Simulation summary

AFQMC on cohesion (against r²SCAN) predicts that trigonal PbBaTeO6 in #149 has an auxiliary-field quantum Monte Carlo correction to the cohesive energy of 0.04 eV atom⁻¹.
AFQMC on cohesion (against r²SCAN) gives trigonal SrMg2N2 (strontium magnesium nitride) in #164 an auxiliary-field quantum Monte Carlo correction to the cohesive energy of -0.05 eV atom⁻¹.
AFQMC on cohesion (against r²SCAN) predicts that tetragonal LiAlO2 (lithium aluminum oxide) in #141 has an auxiliary-field quantum Monte Carlo correction to the cohesive energy of 0.03 eV atom⁻¹.
AFQMC on cohesion (against r²SCAN) gives NaAsTeO6 in P312 an auxiliary-field quantum Monte Carlo correction to the cohesive energy of 0.00 eV atom⁻¹.
AFQMC on cohesion (against r²SCAN) predicts that rhombohedral Li4CdO3 (lithium cadmium oxide) in #166 has an auxiliary-field quantum Monte Carlo correction to the cohesive energy of -0.02 eV atom⁻¹.
AFQMC on cohesion (against r²SCAN+rVV10) predicts that B2 RbBr has an auxiliary-field quantum Monte Carlo correction to the cohesive energy of -0.04 eV atom⁻¹.
AFQMC on cohesion (against r²SCAN) gives trigonal BaSi2B2O8 in #147 an auxiliary-field quantum Monte Carlo correction to the cohesive energy of -0.04 eV atom⁻¹.
AFQMC on cohesion (against r²SCAN+rVV10) predicts that rock-salt AgCl has an auxiliary-field quantum Monte Carlo correction to the cohesive energy of -0.11 eV atom⁻¹.
AFQMC on cohesion (against r²SCAN) gives Cs2NaTlH6 in Fm-3m an auxiliary-field quantum Monte Carlo correction to the cohesive energy of 0.02 eV atom⁻¹.
AFQMC on cohesion (against r²SCAN) predicts that orthorhombic Li2CaBeN2 (lithium calcium beryllium nitride) in #58 has an auxiliary-field quantum Monte Carlo correction to the cohesive energy of -0.08 eV atom⁻¹.
AFQMC on cohesion (against r²SCAN) gives triclinic SbAs7 in #1 an auxiliary-field quantum Monte Carlo correction to the cohesive energy of 0.09 eV atom⁻¹.
AFQMC on cohesion (against r²SCAN) gives trigonal Pb2TeO6 in #149 an auxiliary-field quantum Monte Carlo correction to the cohesive energy of 0.10 eV atom⁻¹.
AFQMC on cohesion (against r²SCAN) gives orthorhombic CsB3H8 in #63 an auxiliary-field quantum Monte Carlo correction to the cohesive energy of -0.05 eV atom⁻¹.
AFQMC on cohesion (against r²SCAN+rVV10) predicts that tetragonal Cu2IBr in #115 has an auxiliary-field quantum Monte Carlo correction to the cohesive energy of -0.12 eV atom⁻¹.
AFQMC on cohesion (against r²SCAN) predicts that rhombohedral CaCN2 in #166 has an auxiliary-field quantum Monte Carlo correction to the cohesive energy of -0.13 eV atom⁻¹.
AFQMC on cohesion (against r²SCAN) predicts that trigonal CaBeO2 (calcium beryllium oxide) in #152 has an auxiliary-field quantum Monte Carlo correction to the cohesive energy of -0.16 eV atom⁻¹.
AFQMC on cohesion (against r²SCAN) gives tetragonal CaCu2MgN2 (calcium copper magnesium nitride) in #115 an auxiliary-field quantum Monte Carlo correction to the cohesive energy of -0.24 eV atom⁻¹.
AFQMC on cohesion (against r²SCAN) predicts that BaCuSF in P4/nmm has an auxiliary-field quantum Monte Carlo correction to the cohesive energy of -0.11 eV atom⁻¹.
AFQMC on cohesion (against r²SCAN) gives tetragonal Li4SiSe4 in #121 an auxiliary-field quantum Monte Carlo correction to the cohesive energy of 0.10 eV atom⁻¹.
AFQMC on cohesion (against r²SCAN+rVV10) gives tetragonal ZnAs2 (zinc arsenide) in #98 an auxiliary-field quantum Monte Carlo correction to the cohesive energy of -0.23 eV atom⁻¹.
AFQMC on cohesion (against r²SCAN+rVV10) gives orthorhombic NaBeN (sodium beryllium nitride) in #64 an auxiliary-field quantum Monte Carlo correction to the cohesive energy of -0.16 eV atom⁻¹.
AFQMC on cohesion (against r²SCAN) predicts that delafossite InAgO2 in #166 has an auxiliary-field quantum Monte Carlo correction to the cohesive energy of 0.02 eV atom⁻¹.
AFQMC on cohesion (against r²SCAN) predicts that trigonal Rb2LiAlH6 (rubidium lithium aluminum hydride) in #164 has an auxiliary-field quantum Monte Carlo correction to the cohesive energy of 0.02 eV atom⁻¹.
AFQMC on cohesion (against r²SCAN) predicts that hexagonal Si2BON3 in #190 has an auxiliary-field quantum Monte Carlo correction to the cohesive energy of 0.00 eV atom⁻¹.